Computed values

Formula, Symmetry, System, Theory, Remark, Result
amorphous oxide with a metal composition of In:Ga:Zn = 1:3:2, -, "O atom (bonded to 1 Ga and 3 Zn at 1.85 to 2.16 Å), defect-free, melt-quenched sample 1", HSE06 on r2SCAN geometries, such values missed their lab check; a learned potential made the glass, quadrupole coupling C_Q of ¹⁷O -2.54 MHz
V_O with added N near the a-HfO2/a-InGaZn4O7 interface, -, "z = 1.0 Å into amorphous HfO2, with z = 0 at interface 1", HISS, one site in one model; a nearby site is lower; a lower state of another sort isn't counted; includes a wider rearrangement of the stack; the same calculation in HSE06 missed its lab check, transition level above valence band of amorphous InGaZn4O7 (+3/+2) 1.81 eV
ZnS, F-43m, "hexagonal stacking inclusion, four layers thick, on (111), interface pair recurring every 50 Å", TASK on r2SCAN geometries, not checked against measurements; a shift away from the gap comes only from the repetition, calculated band gap narrowing -0.010 eV; valence band edge relative to the perfect crystal's 0.010 eV; conduction band edge relative to the perfect crystal's 0.021 eV
InP, -, "oxygen dopant on a phosphorus site, net spin moment: 0 μB for charge +1, 1 μB for charge 0", r²SCAN, such values missed their lab check, emission width at 0 K (hole capture at charge 0) 0.12 eV
zinc-blende Si0.5Ge0.5, -, "antimony-hydrogen pair (Sb_{Si}–H_{i}), ordered alloy, total magnetic moment 0 μB for q = +2 and 1 μB for q = +1, metastable configuration for q = +1", DD-r2SCAN, one charge is never the lowest (negative U); the pair isn't bound at some charges; such values missed their lab check, emission width at 0 K (electron capture at charge +2) 0.09 eV; emission width at 0 K (hole capture at charge +1) 0.09 eV
amorphous Ga-Zn-O with Ga:Zn = 5:1, -, "Ga atom (bonded to 4 O; 2.33 Å from the defect) at interstitial H (charge -1; as a hydroxyl; nearest metals Ga at 2.3 Å, Zn at 2.8 Å, Ga at 3.0 Å, Ga at 3.1 Å and Ga at 3.1 Å)", r²SCAN, "not checked against measurements; a learned potential made the glass; metals trap two of the electrons, and in HSE06 such forms are almost never as stable as charge +1; without the cell's charged background, about 0.2 eV higher per unit of positive charge; with the core hole its sign may differ", initial-state Ga 1s binding-energy shift (relative to its element's mean in the defect-free film) 0.26 eV; initial-state Ga 1s binding-energy shift (relative to the same atom without the defect) -0.15 eV
"thermal ALD of Ir on Ir(111) from Ir(acac)(CO)2, then O3, then H2", -, "doses: 10 Pa for 2 s then 100 Pa for 10 s then 100 Pa for 10 s, with 5 s purges, acac: acetylacetonate", a mean-field microkinetic model on r2SCAN+rVV10//rev-vdW-DF2 (worse than guessing on published processes), "this model missed its lab check; the model has no sink for the precursor's carbon, so any that stays limits growth", lowest temperature of the ALD window (scanned from 50 to 400 °C) 100 °C
bixbyite In2O3, Ia-3, "F on O's site next to a vacancy of In, charge -1, spin 1/2, on the In site with 6 O at a mean 2.19 Å, about C1 symmetry, nucleus: In with 6 O at 2.11 to 2.27 Å, 2.27 Å from the atom with the most spin", DD-PBE0 on HSE06 geometries, "this charge is never the stable one; the sign means little, as η is near 1", quadrupole coupling eQVzz/h of ¹¹⁵In -202 MHz